Simulation summary

According to LAK on r2SCAN geometries, an O atom (bonded to 2 In and 1 Zn at 1.98 to 2.10 Å) in low-density a-InGaZnO4 model with ρ = 5.53 g·cm⁻³ (defect-free quenched configuration #7) (remark: such values missed their lab check; a learned potential made the glass) has a NQCC C_Q for ¹⁷O of 4.26 MHz.